gaseous Cu(OMe), name: methoxocopper by G0W0@ωB97X-D3(BJ)//ωB97X-D3(BJ) (remark: not checked against measurements) → binding energy of occupied level 1, counted from the highest, with levels of like energy grouped 8.7 eV, binding energy of occupied level 2, counted from the highest, with levels of like energy grouped 10.2 eV, binding energy of occupied level 3, counted from the highest, with levels of like energy grouped 10.8 eV, binding energy of occupied level 4, counted from the highest, with levels of like energy grouped 11.1 eV, binding energy of occupied level 5, counted from the highest, with levels of like energy grouped 13.8 eV, binding energy of occupied level 6, counted from the highest, with levels of like energy grouped 14.4 eV
polar orthorhombic (Pca21) Hf0.5Zr0.5O2 with Sr on 3.12% of the cation sites and compensating vacancies on 1.56% of the O sites, clamped to the polar phase's (111) plane at -3% biaxial strain, in its own lowest orientation, one quasi-random Zr16Hf15SrO63 cell by DFT (PBEsol) (remark: not checked against measurements) → shortest pseudocubic lattice parameter 5.004 angstrom, intermediate pseudocubic lattice parameter 5.023 angstrom, largest of the three pseudocubic cell lengths 5.186 angstrom
aqueous conversion of [TaO(C6H8N3O2)(OH)2] (distorted octahedral, singlet, ligand bound by 1 amine N, 1 carboxyl O and 1 ring N, protonated at ring N) to [TaO(C6H9N3O2)(OH)3] (octahedral, singlet, ligand bound by 1 amine N and 1 carboxyl O, protonated at ring N ×2), balanced by liquid water; ligand, in any protonation state: L-histidinate by ωB97M-V/SMD//B3LYP-D4 with no outer waters (remark: not checked against measurements) → ΔG° at 25 °C 27.4 kJ mol⁻¹
monoclinic ZrO2 in P21/c, Mn on Zr's site, net spin 1 μB at charge +2 and 2 μB at charge +1 by DD-r2SCAN (remark: the spin is unsure; may be a broken-symmetry spin state; the host also self-traps holes; such barriers missed their lab check, and real ones can be far lower) → height of the crossing point above the initial-state minimum in the configuration coordinate diagram, hole capture at q = +1 0.00 eV, Marcus-theory energy barrier to hole capture, initial charge +1 0.00 eV
N2 on C2H5-precovered Ru(0001) (4.9 C2H5/nm²), 1.02 nm² cell by r2SCAN+rVV10//rev-vdW-DF2 (remark: the same calculation in rev-vdW-DF2 missed its lab check on clean surfaces; the layer has a lower arrangement that the search missed; the search may have missed a lower arrangement of the layer) → adsorption energy, with more negative values meaning stronger binding -0.92 eV, ΔΔE_ads vs. clean surface (positive = weaker binding) -0.08 eV
[CH3][N]1[Si]2[N]([CH3])[C]12[CH3] adsorbed on Ni(111) by rev-vdW-DF2 → q_Bader(ads) 0.74 e, work function change upon adsorption at one adsorbate per 0.85 nm² -2.34 eV, ω_max of the adsorbate (harmonic) 3053 cm^-1
4H-carborundum in P63mc, sulfur on the carbon site next to carbon on the silicon site, 4H polytype, charge +1, spin 1/2, on the hexagonal site of C and the quasi-cubic site of Si, about Cs symmetry, nucleus: Si with 4 C at 1.87 to 1.89 Å, 2.61 Å from the atom with the most spin, mean of 2 alike by PBEsol on HSE06 geometries (remark: the isotropic part lacks core polarization) → A_iso(²⁹Si) -50.3 MHz, anisotropic part b of the silicon-29 hyperfine interaction (where A∥ = a + 2b) -2.40 MHz
tetragonal germanium(IV) oxide, antimony on the germanium site next to gallium on the germanium site, charge 0, atom: Ga with 6 O at 1.90 to 1.97 Å, part of the defect by PBEsol ΔSCF on r2SCAN geometries (remark: such values missed their lab check, which had only other elements) → Ga 2p core-level binding energy shift relative to substitutional Ga on the Ge site in charge state -1 0.41 eV
hydroxylated (001) face of anatase-phase TiO2 bearing 4.7 terminal OH groups per square nanometer, C atom (bonded to 2 H, O and C) of intact adsorbed EtOH, coverage 0.78 per nm² by r2SCAN on r2SCAN+rVV10 geometries (remark: the real surface's full reconstruction is left out) → atoms-in-molecules (AIM) charge on C in the ground state 0.44 e, C Bader charge (core-hole state, incl. hole charge) -0.58 e, screening electrons gained by the adsorbate with the core hole (Bader count, which overstates charge transfer) 0.13
a Se vacancy with added H near the interface of amorphous Al2O3 on monolayer WSe2, 1.6 Å into the monolayer WSe2 from interface 1 by HISS (remark: one site in one model; includes a wider rearrangement of the stack; not checked against measurements) → energy gain on capture of a free H atom (positive if bound) without change of the charge state -1 2.62 eV, energy gain on capture of a free H atom (positive if bound) without change of the charge state -2 2.61 eV, passivation energy relative to a free H atom (positive for binding), EF at the conduction-band edge of monolayer WSe2 2.62 eV
C-type scandium sesquioxide, interstitial helium (He_i) diffusion, path: the lowest for long-range travel, charge 0 by DFT (PBEsol) (remark: not checked against measurements) → minimum eigenvalue of ΔPij = Pij(saddle) − ⟨Pij(ground state)⟩, averaged over orientations, P being the elastic dipole tensor (positive for expansion) -0.5 eV, ΔP2 (ΔP1 ≤ ΔP2 ≤ ΔP3), principal values of the saddle-point elastic dipole minus the orientation-averaged ground-state dipole, positive = expansive 2.1 eV, maximum eigenvalue of the elastic dipole difference P_saddle − ⟨Pgs⟩, with ⟨ ⟩ the average over orientations (positive = expansive) 5.8 eV
loss of one H atom from adsorbed CH3CH(CH3)NH to the surface, forming CH3CH(CH3)N* and H*, on Al-terminated Ni2Al3(10-11) by rev-vdW-DF2 → N-H separation at the saddle point for the dissociating bond 1.51 angstrom, magnitude of the imaginary frequency at the transition state in the rigid-slab approximation 1273 cm^-1, net charge on the adsorbate at the saddle point (Bader partitioning) -1.92 e, zero-point vibrational energy correction to the forward reaction barrier -0.22 eV
isolated Na adatom on O-terminated TiN(111) (a full O monolayer in place of the next N layer) by RPBE (remark: the same calculation in r2SCAN+rVV10 missed its lab check on metal adatoms; an idealized termination) → E_ads (vs. isolated atom, negative = bound) -2.554 eV
the aqueous cleavage of the B-N bond of B(NH2)2-NHB(NH2)2 (a cluster model of boron nitride) by OH⁻, 3 further explicit waters, etchant at 1 mol/L, associative path by LC-ωPBE-D3(BJ)/SMD//B3LYP-D4 (remark: this method missed its lab check) → relative Gibbs energy of the post-reaction complex (25 °C, separated reactants as zero) 3.7 kJ mol⁻¹
N on O's site with added H near the interface of amorphous Al2O3 on β-Ga2O3(-201), 3.3 Å into the β-Ga2O3 from interface 1 by r2SCAN meta-GGA (remark: one site in one model; not checked against measurements) → binding energy (positive if bound) relative to interstitial H 4.3 Å into the β-Ga2O3 (Fermi level at mid-gap of β-Ga2O3) 1.55 eV, binding energy (positive if bound) relative to interstitial H 4.3 Å into the β-Ga2O3 (Fermi level at the CBM of β-Ga2O3) 1.98 eV
wurtzite AlN co-doped with 12.5% Mg and 12.5% Zr on the cation sublattice, with the dopants filling adjacent basal planes one after another, stress-free, Al36Mg6Zr6N48 cell by HSE06 on r2SCAN+rVV10 geometries (remark: this method missed its lab check) → calculated bandgap (counting any defect levels) 3.19 eV
Au(111) clean surface, reaction W(CO)6 → W(CO)5* + CO* (dissociative adsorption), 1.16 nm² cell by transition-state theory on rev-vdW-DF2//r2SCAN+rVV10 (remark: r2SCAN+rVV10 missed its lab check on barriers; a barrierless path may exist) → log₁₀ of the rate of crossing the barrier from the gas, per free site, in s⁻¹, at p = 1 Torr and T = 100 °C -7.3, log₁₀ of the rate of crossing the barrier from the gas, per free site, in s⁻¹, at p = 1 Torr and T = 200 °C -5.7, log₁₀ of the rate of crossing the barrier from the gas, per free site, in s⁻¹, at p = 1 Torr and T = 300 °C -4.6, log₁₀ of the rate of crossing the barrier from the gas, per free site, in s⁻¹, at p = 1 Torr and T = 400 °C -3.9, log₁₀ of the first-order rate constant for reaction from the adsorbed state, in s⁻¹, at 100 °C 1.1, log₁₀ of the first-order rate constant for reaction from the adsorbed state, in s⁻¹, at 200 °C 3.4
sinoite (disilicon dinitride oxide), phosphorus on the silicon site next to carbon on the nitrogen site, charge +1, spin 1/2, about C1 symmetry, nucleus: O with 2 Si at 1.62 to 1.63 Å, 2.82 Å from the atom with the most spin by r2SCAN on HSE06 geometries → electric quadrupole interaction constant eQV_zz/h of O-17 -5.04 MHz, integrated spin magnetization in the atom's Voronoi volume 0.023 electrons
amorphous oxide of Ga and Zn in the atomic ratio 5:1, O atom (bonded to 3 Ga and 1 Zn; to 2 Ga and 1 Zn without the defect; 2.57 Å from the defect) at an O vacancy with one H 2.4 Å away (charge -1; as H on metal; the missing O was bonded to 2 Ga and 1 Zn; the metals nearest to the vacant site are Ga at 1.5 Å, Zn at 1.7 Å, Ga at 2.1 Å, Ga at 2.6 Å and Ga at 2.9 Å) by LAK on r2SCAN geometries (remark: such values missed their lab check; a learned potential made the glass; metals trap two of the electrons) → nuclear quadrupole coupling constant C_Q of ¹⁷O 1.93 MHz
germanium in Fd-3m, ordered alloy with silicon at a site fraction x = 1/16 on the germanium sublattice, neutral Ge15Si cell of symmetry F-43m by r2SCAN meta-GGA (remark: good to about 1 Å³) → ΔV per Si atom vs. the undoped host -3.4 Å³
low-cristobalite SiO2(101) carrying 4.9 single (Q³) SiOH groups per 100 Å², reaction Ga-O-H* + ZrCl4 → Ga-O-ZrCl3* + HCl (next cycle's ligand exchange; following O-H* + GaMe3 → O-GaMe2* + CH4 and then O-GaMe2* + H2O → O-GaMe(OH)* + CH4 and then O-GaMe(OH)* + H2O → O-Ga(OH)2* + CH4; the grafted Ga is bonded to one O and one OH of the surface), 1.63 nm² cell by HSE06-D3(BJ)//r2SCAN+rVV10 (remark: r2SCAN+rVV10 missed its lab check on barriers; the starting surface has a lower form) → Ea (from the adsorbed state) 1.04 eV, barrier height measured from the separated reactants -0.76 eV, reverse activation barrier Ea,r with respect to the adsorbed products 0.04 eV, largest energy rise from any state to any later state along the reaction coordinate, including product desorption 1.30 eV
amorphous InGaZnO_x (In/Ga/Zn molar ratio 1/4/1), O atom (bonded to 3 Ga; 3.30 Å from the defect) at interstitial H (charge -1; as H on metal; nearest metals Ga at 1.6 Å, Zn at 2.4 Å, Ga at 2.8 Å, Zn at 2.9 Å and Ga at 3.0 Å) by r2SCAN meta-GGA (remark: not checked against measurements; a learned potential made the glass; usually not the lowest form at this charge; without the cell's charged background, about 0.2 eV higher per unit of positive charge; with the core hole its sign may differ) → initial-state O 1s core-level shift (CLS) from the mean O binding energy in the defect-free film 0.49 eV, ΔEB(O 1s, initial state) with respect to the same site in the defect-free cell -0.40 eV
SiCl2 adsorbed on the Rh (100) facet by detailed balance with unit sticking on rev-vdW-DF2 (remark: this method missed its lab check on binding energies; some starts fell apart, so it may be short-lived) → log10 of the desorption rate constant in s⁻¹ at 200 °C -20.5, log10 of the desorption rate constant in s⁻¹ at 300 °C -14.0, log10 of the desorption rate constant in s⁻¹ at 400 °C -9.5
amorphous Hf2Si2O5N2, reaction Si-O + NH3 → Si-NH2 + H-O of one molecule with one Si-O bond, at one 1.65 Å bond picked as typical, with the attacked Si bonded to 2 O and 2 N, and the leaving O to 1 Si and 2 Hf at angles of 85° and 133° to the bond, in the product by r2SCAN+rVV10 (remark: a learned potential made the glass; other bonds change too) → Bader atomic charge Q of the attacked silicon centre 3.13 e, net atomic charge of the leaving O from Bader analysis -1.30 e, Bader charge on the N atom of the molecule -1.67 e, Bader effective charge of the H atom that undergoes transfer 0.65 e
amorphous InGaZnO_x (In/Ga/Zn molar ratio 3/1/2), In atom (bonded to 6 O; 3.77 Å from the defect) at an O vacancy (charge +2; the missing O was bonded to 1 In, 1 Ga and 1 Zn; nearest metals Zn at 1.8 Å, Ga at 2.0 Å, In at 2.6 Å, In at 3.3 Å and In at 3.4 Å) by LAK on r2SCAN geometries (remark: such values missed their lab check, which had only other elements; a learned potential made the glass; the structure isn't a minimum in HSE06) → indium-115 quadrupolar coupling C_Q 217 MHz
wurtzite AlN in P63mc, Mg on Al's site next to interstitial H, charge -1, spin 1/2, about Cs symmetry by r2SCAN on HSE06 geometries (remark: this charge is never the stable one) → total net spin on aluminum atoms 0.08 electrons, total net spin on hydrogen atoms 0.51 electrons, total net spin on magnesium atoms 0.00 electrons, total net spin on nitrogen atoms 0.41 electrons
the gas-phase ligand exchange RuOF4 + SiH2I2 → RuOF3I + SiH2FI by transition-state theory with Eckart tunneling on ωB97M-V//ωB97X-D3(BJ) (remark: not checked against measurements) → log10 of the bimolecular rate constant in cm³/(molecule·s) at 100 °C (high-pressure limit) -18.8, log10 of the bimolecular rate constant in cm³/(molecule·s) at 200 °C (high-pressure limit) -18.0, log10 of the bimolecular rate constant in cm³/(molecule·s) at 300 °C (high-pressure limit) -17.4, log10 of the bimolecular rate constant in cm³/(molecule·s) at 400 °C (high-pressure limit) -17.0
bismuth cluster (n = 2) on a bare InP(110) substrate, unreacted with the surface by rev-vdW-DF2 (remark: the same calculation in r2SCAN+rVV10 missed its lab check) → relative energy of the upright or heaped isomer with respect to the flat-lying isomer 0.99 eV
an extra Zn atom in amorphous Y2O3, charge +2, mean over cells by DD-PBE0 on r2SCAN geometries (remark: not checked against measurements; a learned potential made the glass; a lower path may be missing; the glass settles at the lowest site, which raises the barrier) → Em for migration 10 Å away from the lowest-energy site 3.50 eV
monoclinic hafnium(IV) oxide, hydrogen interstitial next to tin on the hafnium site, net spin 1 μB at charge -2 and 0 μB at charge -3 by DD-r2SCAN (remark: one charge is never the lowest (negative U); the pair isn't bound at some charges) → (−2/−3) level relative to the valence band maximum 4.89 eV, (−2/−3) level's depth below the conduction band minimum 1.69 eV
H3PO4-mediated Si–O bond scission in aqueous Si(OH)3-OGa(OH)2(H2O) (a molecular model of gallium silicate), 3 further explicit waters, etchant at 1 mol/L, associative path by r2SCAN-D4/SMD//B3LYP-D4 (remark: this method missed its lab check; the change with temperature is unreliable; the metal has fewer neighbors than in many solids, so may react far more easily than its film; the metal may hold too few waters; forms with a further bridge, which can be much lower, were left out) → per-bond log10 TST rate (rate in s⁻¹) for 1 M etchant at T = 80 °C 4.1
gaseous PbCl2, name: lead dichloride by G0W0@ωB97X-D3(BJ)//ωB97X-D3(BJ) (remark: not checked against measurements) → binding energy of occupied level 2, counted from the highest, with levels of like energy grouped 11.1 eV, binding energy of occupied level 3, counted from the highest, with levels of like energy grouped 11.7 eV, binding energy of occupied level 4, counted from the highest, with levels of like energy grouped 12.4 eV, binding energy of occupied level 5, counted from the highest, with levels of like energy grouped 16.9 eV, binding energy of occupied level 6, counted from the highest, with levels of like energy grouped 23.9 eV, binding energy of occupied level 7, counted from the highest, with levels of like energy grouped 24.4 eV